DFT results

## atomic F adsorbed on Mo(321) precovered with 23.4 B per nm², 1.11 nm² cell
rev-vdW-DF2 results
remark: the surface itself rearranges; the layer rearranges into a lower form than its reference
shortest bond from adsorbate F to surface B: 1.33 Å